Calculated properties

Formula; Space group; Method; Result
ordered Zr0.5Ti0.5O2; P2_12_12; r²SCAN; "number of 4d electrons per zirconium atom in filled states 1.7; mean energy of the filled zirconium 4d states measured from the valence band edge -3.11 eV; number of 3d electrons per titanium atom in filled states 1.9; mean energy of the filled titanium 3d states measured from the valence band edge -3.01 eV; number of 2p electrons per oxygen atom in filled states 4.9; mean energy of the filled oxygen 2p states measured from the valence band edge -2.13 eV"
C12H21F2NO3S; P2_1; r2SCAN+rVV10; "number of 2p electrons per nitrogen atom in filled states 4.0; mean energy of the filled nitrogen 2p states measured from the valence band edge -4.56 eV; number of 3p electrons per sulfur atom in filled states 2.7; mean energy of the filled sulfur 3p states measured from the valence band edge -4.47 eV; number of 2p electrons per fluorine atom in filled states 5.2; mean energy of the filled fluorine 2p states measured from the valence band edge -5.54 eV"
C11H11NO5Zn; P2_1; r2SCAN+rVV10; "number of 2p electrons per nitrogen atom in filled states 3.9; mean energy of the filled nitrogen 2p states measured from the valence band edge -4.91 eV; number of 1s electrons per hydrogen atom in filled states 0.7; mean energy of the filled hydrogen 1s states measured from the valence band edge -5.25 eV; number of 3d electrons per zinc atom in filled states 9.9; mean energy of the filled zinc 3d states measured from the valence band edge -4.23 eV"
C4H5BK2O7; P2_12_12_1; r2SCAN+rVV10; "number of 2p electrons per carbon atom in filled states 2.4; mean energy of the filled carbon 2p states measured from the valence band edge -4.74 eV; number of 2p electrons per oxygen atom in filled states 4.9; mean energy of the filled oxygen 2p states measured from the valence band edge -2.99 eV"